crystal; space group; system; theory; remark; formation energy [eV per atom]
Al5Ni2Ta; No. 139; -; r2SCAN; -; -0.50
FeLiSi2O6 pyroxene; No. 15; -; PBEsol; not the ground state; -2.35
WCrCN; No. 156; -; OFR2; doubtful: it includes the strain energy of another functional's geometry; -0.37
Sc3Rh; Pnma; -; PET-OMat-S (machine-learned potential); -; -0.52
GeSSe; No. 14; -; N12; doubtful: it includes the strain energy of another functional's geometry; -0.31
Ni3MnSe4; No. 215; -; LDA; doubtful: it includes the strain energy of another functional's geometry; -0.31
VAgSrTe3; No. 11; -; r2SCAN; doubtful: it includes the strain energy of another functional's geometry; -0.85
CuCa2F8; No. 12; -; PBEsol+D3(BJ); doubtful: it includes the strain energy of another functional's geometry; -2.72
W2Mo3S4Se6; Cm; sheet, 1 layer; r2SCAN+D3(BJ); -; -0.75
MgAcReO6; P312; -; HSE06; doubtful: it includes the strain energy of another functional's geometry; -2.41
In2CuLa; No. 63; -; PBEsol; -; -0.39
strontium dithionate (SrS2O6); No. 146; -; PBEsol; doubtful: it includes the strain energy of another functional's geometry; -1.70
AlCuF6; No. 148; -; PBEsol; -; -2.36
Co4P4TeSe3; No. 7; -; SOGGA; -; -0.54
K2CsAt3; No. 164; -; r2SCAN; -; -1.75
SnLa5Te4; No. 87; -; MACE-MPA-0 (machine-learned potential); -; -1.49